Simulation summary

PBEsol run on Co4ScZn (No. 216), +3% uniaxial deformation along [111] (remark: without LO-TO splitting) finished: top zone-centre optical mode = 373 1/cm
PBEsol run on C6Ge5Si3 (No. 8) (remark: without LO-TO splitting) finished: top zone-centre optical mode = 929 1/cm
PET-MAD-S 1.6 (machine-learned potential) run on InTi2 (No. 63) (remark: without LO-TO splitting) finished: top zone-centre optical mode = 254 1/cm
r2SCAN run on BeCu4S4Te (R3m) (remark: without LO-TO splitting) finished: top zone-centre optical mode = 524 1/cm
HSE06 run on Br3CsPb (No. 167), (0001) in-plane biaxial strain of +3% (remark: without LO-TO splitting) finished: top zone-centre optical mode = 146 1/cm
MACE-MPA-0 (machine-learned potential) run on ZrFe4Pd (F-43m) (remark: without LO-TO splitting) finished: top zone-centre optical mode = 243 1/cm
r2SCAN run on Cs5F4Br (C2/m) (remark: without LO-TO splitting) finished: top zone-centre optical mode = 200 1/cm
PBEsol run on Cd2HgMg3Te6 (No. 156) (remark: without LO-TO splitting) finished: top zone-centre optical mode = 270 1/cm
PBEsol run on AgAl4 (No. 166), +1% uniaxial deformation along [11-20] (remark: without LO-TO splitting) finished: top zone-centre optical mode = 333 1/cm
PET-OMat-S (machine-learned potential) run on CuRhZn2 (No. 99) (remark: without LO-TO splitting) finished: top zone-centre optical mode = 209 1/cm
vdW-DF-cx run on BaH2Pd (No. 166) (remark: without LO-TO splitting) finished: top zone-centre optical mode = 1792 1/cm
r2SCAN run on Ge2HfO8Ti (No. 35) (remark: without LO-TO splitting) finished: top zone-centre optical mode = 830 1/cm
PBEsol run on AgSe2Tl (No. 166), (11-20) in-plane biaxial strain of -1.2% (remark: without LO-TO splitting) finished: top zone-centre optical mode = 147 1/cm
MACE-MPA-0 (machine-learned potential) run on B2Ga2P5Sb (No. 8), at the lattice parameters of Ga2AlB2P5 (remark: without LO-TO splitting) finished: top zone-centre optical mode = 533 1/cm
PET-OMat-S (machine-learned potential) run on HfNiSi2 (No. 31) (remark: without LO-TO splitting) finished: top zone-centre optical mode = 398 1/cm
r2SCAN run on K2O2Zn (No. 72) (remark: without LO-TO splitting) finished: top zone-centre optical mode = 496 1/cm
HSE06 run on 2-MnP4, +2% biaxial strain in (010), no Poisson relaxation (remark: without LO-TO splitting) finished: top zone-centre optical mode = 519 1/cm
PBEsol run on Au2Cd3Zn (No. 123) (remark: without LO-TO splitting) finished: top zone-centre optical mode = 151 1/cm
PBEsol run on Al3InS6 (No. 8), (001) in-plane biaxial strain of +3% (remark: without LO-TO splitting) finished: top zone-centre optical mode = 498 1/cm
r2SCAN+D3(BJ) run on Hf2TiTe6 (P-3m1) (remark: without LO-TO splitting) finished: top zone-centre optical mode = 254 1/cm
r2SCAN run on AlO3Ti (No. 148) (remark: without LO-TO splitting) finished: top zone-centre optical mode = 735 1/cm
r2SCAN run on GaInSSe2 (No. 9), -1.5% biaxial strain in (010), no Poisson relaxation (remark: without LO-TO splitting) finished: top zone-centre optical mode = 383 1/cm
PBEsol run on CaF2-type Al2Pt (remark: without LO-TO splitting) finished: top zone-centre optical mode = 298 1/cm
AM05 run on CdHgSe2 (No. 26) (remark: without LO-TO splitting) finished: top zone-centre optical mode = 193 1/cm